First-principles data

Calculations on the reaction O-H* + GeCl4 → O-GeCl3* + HCl on methyl-functionalized amorphous SiO2 (model of SiOCH) with 2.8 Si-CH3/nm² and 1.4 OH/nm² (surface cell area 1.45 nm²) with rev-vdW-DF2//r²SCAN+rVV10 (remark: r2SCAN+rVV10 missed its lab check on barriers; one patch of a glass that a learned potential made; the slab may have a lower form) yield an activation barrier (from the adsorbed state) of 1.05 eV and a transition-state energy (relative to the separated reactants) of 0.63 eV.
With RPBE//r²SCAN+rVV10, we obtain for the reaction GeH2* → Ge* + H2(g) (elimination from an adsorbed fragment; the group's H leaves with one of its own H atoms) bridging neighbouring atoms of two dimers in one row (Si and Si) on otherwise H-covered Si(001)-2×1 (2.36 nm² cell) (remark: not checked against measurements) an activation barrier of 1.54 eV and a reverse barrier (from the adsorbed products) of 1.12 eV.
With HSE06-D3(BJ)//r²SCAN+rVV10, we obtain for the reaction Br* + H* → HBr(g) (recombinative desorption) at the two atoms of one dimer (Ge-Br and Ge-H) on otherwise chlorine-terminated Si(001)-2×1 surface (cell area 2.36 nm²) (remark: r2SCAN+rVV10 missed its lab check on barriers) an activation barrier of 1.73 eV, a reverse barrier (from the adsorbed products) of 0.15 eV and an overall barrier (largest rise from any state to a later one, desorption included) of 2.32 eV.
With ωB97M-V//r²SCAN+rVV10, we obtain for the reaction N-H* + HfCl4 → N-HfCl3* + HCl (first ligand exchange) on NH2/NH-terminated β-Si3N4(10-10) (4.5 NH2 nm⁻², 4.5 NH nm⁻²) (1.32 nm² supercell) (remark: r2SCAN+rVV10 missed its lab check on barriers) an activation barrier (from the adsorbed state) of 0.61 eV, a transition-state energy (relative to the separated reactants) of -1.66 eV, a reverse barrier (from the adsorbed products) of 0.35 eV and an overall barrier (largest rise from any state to a later one, desorption included) of 1.63 eV.